Calculated properties

According to DFT-HSE06, Cs2CuMnI5Cl in Fmm2, #42 (remark: doubtful: it includes the strain energy of another functional's geometry) has an energy of mixing from Cs2CuMnCl6 and Cs2CuMnI6 in the I4/mmm structure of 0.251 meV/atom.